r²SCAN+rVV10 run on NaAl11N12 in P1, middle pair finished: net spin moment of the cell = 4 μB, largest spin moment on one atom = 0.564 μB